Computed values

C₂₄H₂₄MnN₆O₈S₂ in P1̄ | r2SCAN+rVV10 | site moments (Mn): 4.20 μB
CaGaNpCl₆ in P3̄1c | r2SCAN+U | site moments (Np): 3.70 μB
RbMo(SO4)2 in P-3 | r2SCAN+U | site moments (Mo): 1.80 μB
In₄SbS₈ in Cm | r2SCAN+rVV10 | site moments (Sb): 0.11 μB
Ba₂GdZrO₆ in C2/m | r²SCAN | site moments (Gd): 6.72 μB
KMgUCl₆ in P3̄1c | r2SCAN+U | site moments (U): 2.72 μB
Li₄Pu₃HfS₈ in R3̄m | r²SCAN | site moments (Pu): 4.85 μB | site moments (Hf): 0.12 μB
CeP₂ in P2₁/c | r²SCAN | site moments (Ce): 0.90 μB
NbVCl₆ in P3̄1m | r2SCAN+U+rVV10 | site moments (Nb): -0.46 μB | site moments (V): 2.30 μB
RhPd₃ in I4/mmm | r²SCAN | site moments (Rh): 1.31 μB
MnIn2VCl6 in P-1 | r2SCAN+U | site moments (Mn): 4.48 μB | site moments (V): 2.54 μB
YFe2 in I41/amd | r²SCAN | site moments (Y): -0.53 μB | site moments (Fe): 2.59 μB; vs measured: YFe2 (cubic, Fd-3m): ordered moment 1.77 μB (for Fe, from net magnetization and neutron Y moment)
Cs₂Co₃RhF₁₂ in C2/m | r2SCAN+U | site moments (Rh): -0.04 μB
K₄Np₃PuSe₈ in R3̄m | r2SCAN+rVV10 | site moments (Np): 3.74 μB | site moments (Pu): 4.89 μB
La₂YSb₂ in P4/mbm | r2SCAN+rVV10 | site moments (La): 0.11 μB | site moments (Y): 0.13 μB
ZnCoFe₄O₈ in R3m | r2SCAN+U | site moments (Co): -2.41 μB